Compound	Case	Functional	Remark	Segregation energy from a substitutional site in bulk WSi2 (negative if bound) [eV]
tantalum substituted for tungsten at the (114)[11̄0] symmetrical tilt grain boundary in C11b-structured WSi₂	W substitutional site, 1.1 Å off the boundary plane, 1 solute/0.82 nm²	DFT-r2SCAN	not checked against measurements	0.05